## triclinic In2Ga5GeP2Sb6 (No. 1), distant dopant pair
DFT-r2SCAN results
minimum Ge–Ge separation: 6.075 Å

## monoclinic Mg4B15Ge (No. 8), middle impurity pair
DFT-r2SCAN results
minimum Ge–Ge separation: 2.543 Å